Simulation summary

We ran r2SCAN+rVV10 on an O atom (in a molecule with no bond to the surface; bonded to H and S; donating an H bond to O) of intact adsorbed MeSO3H on amorphous SiO<sub>2</sub> bearing 4.1 OH groups per square nanometer (coverage 0.69 × 10¹⁴ cm⁻²) (remark: one small patch, and a learned potential made the glass; the surface is metastable, as it has a lower form) and found that its d(O–H) is 1.00 Å, its d(O–S) is 1.56 Å, its H···O hydrogen-bond length (as donor) is 1.73 Å and its height z (z = 0 at the top heavy atom of the adsorbate-free surface) is 0.2 Å.
We ran r2SCAN+rVV10 on an O atom (bonded to H and C, and to Hf of the surface; donating an H bond to O) of intact adsorbed iPrOH on pristine monoclinic HfO<sub>2</sub>(-111) (coverage 0.76 × 10¹⁴ cm⁻²) and found that its d(O–H) is 1.04 Å, its d(O–C) is 1.45 Å, its d(O–Hf_surf) is 2.21 Å, its H···O hydrogen-bond length (as donor) is 1.50 Å and its height z (z = 0 at the top heavy atom of the adsorbate-free surface) is 0.7 Å.
When a surface O atom (bonded to H and 2 Al, and to Hf of the adsorbate; donating 2 H bonds to O; level with the adsorbate-free surface's top heavy atom; one of 3 alike) beside intact adsorbed HfI4 on hydroxylated α-Al2O3(0001), with 15.3 bridging OH per nm² (coverage 0.73 per nm²) is calculated with r2SCAN+rVV10, the d(O–H) is 0.99 Å, the shortest O–Al bond length is 1.92 Å, the maximum O–Al bond length is 2.02 Å, the surface–adsorbate O–Hf bond length is 2.25 Å and the shortest donated H···O hydrogen-bond length is 2.01 Å.
When an O atom (bonded to H and C, and to Ta of the surface) of intact adsorbed HCOOH on adsorbate-free cubic-phase TaN(100) with structural distortion (coverage 0.65 × 10¹⁴ cm⁻²) is calculated with r2SCAN+rVV10 (remark: the thin slab distorts; the surface is metastable, as it has a lower form; at best metastable, as a reacted form is lower), the d(O–H) is 0.97 Å, the d(O–C) is 1.55 Å, the d(O–Ta_surf) is 2.23 Å and the height z (z = 0 at the top heavy atom of the adsorbate-free surface) is 1.6 Å.
When an O atom (bonded to H and C, and to Ti of the surface) of intact adsorbed CF3COOH on clean TiN(100) (coverage 0.86 × 10¹⁴ cm⁻²) is calculated with r2SCAN+rVV10 (remark: at best metastable, as a reacted form is lower), the d(O–H) is 0.97 Å, the d(O–C) is 1.51 Å, the d(O–Ti_surf) is 2.18 Å and the height z (z = 0 at the top heavy atom of the adsorbate-free surface) is 2.0 Å.
When an O atom (in OH; bonded to H, and to Si of the surface; donating an H bond to O) of reacted H2O2 (split into OH (with H from the slab, on Si) and H2O (with no bond to the surface)) on 4H-SiC(0001) with a full monolayer of hydrogen atop the surface silicon atoms (coverage 1.02 × 10¹⁴ cm⁻²) is calculated with r2SCAN+rVV10 (remark: other products may be lower), the d(O–H) is 0.98 Å, the d(O–Si_surf) is 1.62 Å, the H···O hydrogen-bond length (as donor) is 1.75 Å and the height z (z = 0 at the top heavy atom of the adsorbate-free surface) is 1.7 Å.
When an O atom (bonded to H and Si, and to Si of the surface) of intact adsorbed SiMe3(OH) on unpassivated silicon (100) in the p(2×2) tilted-dimer structure (coverage 0.85 × 10¹⁴ cm⁻²) is calculated with r2SCAN+rVV10 (remark: at best metastable, as a reacted form is lower), the d(O–H) is 0.98 Å, the d(O–Si) is 1.75 Å, the d(O–Si_surf) is 1.86 Å and the height z (z = 0 at the top heavy atom of the adsorbate-free surface) is 1.2 Å.
When a surface O atom (bonded to H and Zr, and to Hf of the adsorbate; 0.8 Å above the adsorbate-free surface's top heavy atom) beside reacted Hf(NEtMe)4 (turned into C12H33HfN4 (with H from the slab, on O and Zr)) on hydroxylated monoclinic ZrO<sub>2</sub>(-111) surface (4.5 bridging OH/nm²) (coverage 0.75 × 10¹⁴ cm⁻²) is calculated with r2SCAN+rVV10 (remark: other products may be lower), the d(O–H) is 0.96 Å, the d(O–Zr) is 2.16 Å and the surface–adsorbate O–Hf bond length is 2.10 Å.